Simulation summary

Formula & Space group & Method & Result \\
\hline
Sn$_5$In$_2$ & R$\bar{3}$m & r2SCAN & minimum Sn–Sn interatomic distance 3.22 angstrom; minimum In–Sn interatomic distance 3.25 angstrom \\
ThCe$_2$Sr$_3$As$_6$ & C2/m & r²SCAN+rVV10 & minimum Ce–As interatomic distance 2.94 angstrom; minimum Th–As interatomic distance 2.98 angstrom; minimum Sr–As interatomic distance 3.15 angstrom \\
NaScGe2Cl8 & P-1 & r²SCAN+rVV10 & minimum Ge–Cl interatomic distance 2.29 angstrom; minimum Sc–Cl interatomic distance 2.44 angstrom; minimum Na–Cl interatomic distance 2.72 angstrom \\
NaPuBr4 & C2/m & r²SCAN+rVV10 & minimum Pu–Br interatomic distance 2.82 angstrom; minimum Na–Br interatomic distance 2.95 angstrom \\
SnAuLa & P$\bar{6}$m2 & r2SCAN & minimum Au–Sn interatomic distance 2.72 angstrom; minimum La–Au interatomic distance 3.43 angstrom \\
NpSc$_3$Tl$_4$Se$_8$ & R$\bar{3}$m & r²SCAN+rVV10 & minimum Sc–Se interatomic distance 2.74 angstrom; minimum Np–Se interatomic distance 2.88 angstrom; minimum Tl–Se interatomic distance 3.18 angstrom \\
AgSnP14 & Pnma & r2SCAN & minimum P–P interatomic distance 2.19 angstrom; minimum Ag–P interatomic distance 2.51 angstrom; minimum Sn–P interatomic distance 2.62 angstrom \\
CoZnGa4 & Ibam & r2SCAN & minimum Co–Ga interatomic distance 2.39 angstrom; minimum Zn–Zn interatomic distance 2.54 angstrom \\
Mn$_3$Mo$_3$N & Fd$\bar{3}$m & r2SCAN & minimum Mo–N interatomic distance 2.12 angstrom; minimum Mn–Mn interatomic distance 2.45 angstrom \\
zinc oxide & P3m1 & r2SCAN & minimum Zn–O interatomic distance 1.97 angstrom \\
Zn$_6$AgFe & P4/mmm & r2SCAN & minimum Fe–Zn interatomic distance 2.64 angstrom; minimum Zn–Zn interatomic distance 2.64 angstrom; minimum Ag–Zn interatomic distance 2.71 angstrom \\
AlRhTi & P6$_3$/mmc & r2SCAN & minimum Rh–Al interatomic distance 2.54 angstrom; minimum Ti–Ti interatomic distance 2.62 angstrom \\
FeY$_6$Ge$_2$ & P$\bar{6}$2m & r2SCAN & minimum Y–Fe interatomic distance 2.91 angstrom; minimum Y–Ge interatomic distance 3.01 angstrom \\
Tc$_3$Rb$_2$Se$_6$ & C2/c & r²SCAN+rVV10 & minimum Se–Se interatomic distance 2.43 angstrom; minimum Tc–Se interatomic distance 2.48 angstrom; minimum Rb–Se interatomic distance 3.30 angstrom \\
Sn$_7$Al$_2$Sr$_5$ & C2/m & r2SCAN & minimum Al–Sn interatomic distance 2.61 angstrom; minimum Sn–Sn interatomic distance 2.88 angstrom; minimum Sr–Sn interatomic distance 3.30 angstrom \\
Ga$_2$In$_2$Ca & I4/mmm & r2SCAN & minimum Ga–Ga interatomic distance 2.43 angstrom; minimum In–Ga interatomic distance 2.80 angstrom; minimum Ca–Ga interatomic distance 3.47 angstrom \\
Ag$_2$CaSiS$_4$ & I222 & r2SCAN & minimum Si–S interatomic distance 2.13 angstrom; minimum Ag–S interatomic distance 2.52 angstrom; minimum Ca–S interatomic distance 2.90 angstrom \\
Sr2ZnNpO6 & C2/m & r2SCAN & minimum Np–O interatomic distance 2.05 angstrom; minimum Zn–O interatomic distance 2.09 angstrom; minimum Sr–O interatomic distance 2.51 angstrom \\
Ba$_3$O$_2$Br$_2$ & C2/m & r²SCAN+rVV10 & minimum Ba–O interatomic distance 2.49 angstrom; minimum Ba–Br interatomic distance 3.28 angstrom \\
Au$_4$Pd$_5$Mo & P4/mmm & r2SCAN & minimum Mo–Pd interatomic distance 2.73 angstrom; minimum Au–Au interatomic distance 2.81 angstrom; minimum Pd–Pd interatomic distance 2.81 angstrom \\
Pt$_6$PdRh$_5$ & Immm & r2SCAN & minimum Rh–Rh interatomic distance 2.71 angstrom; minimum Rh–Pt interatomic distance 2.72 angstrom; minimum Rh–Pd interatomic distance 2.76 angstrom \\
Y[B(OH)$_4$](SO$_4$)·2H$_2$O & P$\bar{1}$ & r²SCAN+rVV10 & minimum H–O interatomic distance 0.97 angstrom; minimum B–O interatomic distance 1.45 angstrom; minimum S–O interatomic distance 1.47 angstrom; minimum Y–O interatomic distance 2.27 angstrom \\
Tl$_5$I$_5$Cl & C2/m & r²SCAN+rVV10 & minimum Tl–Cl interatomic distance 3.17 angstrom; minimum Tl–I interatomic distance 3.26 angstrom \\
Sr3AsP & P21/c & r²SCAN+rVV10 & minimum Sr–P interatomic distance 2.94 angstrom; minimum Sr–As interatomic distance 3.17 angstrom \\
Tl$_5$S$_2$Br & I4/mcm & r²SCAN+rVV10 & minimum Tl–S interatomic distance 2.94 angstrom; minimum Tl–Br interatomic distance 3.25 angstrom \\
AlPt$_4$Ni$_3$ & I4/mmm & r2SCAN & minimum Ni–Pt interatomic distance 2.62 angstrom; minimum Pt–Al interatomic distance 2.63 angstrom \\
TlLiFr$_2$F$_6$ & Fm$\bar{3}$m & r2SCAN & minimum Tl–F interatomic distance 2.20 angstrom; minimum Li–F interatomic distance 2.26 angstrom; minimum Fr–F interatomic distance 3.15 angstrom \\
GeSi$_2$P$_4$ & P$\bar{4}$2m & r2SCAN & minimum Si–P interatomic distance 2.28 angstrom; minimum Ge–P interatomic distance 2.35 angstrom \\
Zn$_8$Fe$_4$La & I4/mmm & r2SCAN & minimum Fe–Fe interatomic distance 2.49 angstrom; minimum Fe–Zn interatomic distance 2.55 angstrom; minimum Zn–Zn interatomic distance 2.68 angstrom; minimum La–Zn interatomic distance 3.09 angstrom \\
Cu11Zn & P2/m & r2SCAN & minimum Cu–Cu interatomic distance 2.51 angstrom; minimum Cu–Zn interatomic distance 2.53 angstrom \\
K6SnBr8 & R-3 & r²SCAN+rVV10 & minimum Sn–Br interatomic distance 2.98 angstrom; minimum K–Br interatomic distance 3.26 angstrom \\
In$_5$Pd$_6$Y & Cmmm & r2SCAN & minimum Pd–In interatomic distance 2.78 angstrom; minimum Y–Pd interatomic distance 2.91 angstrom \\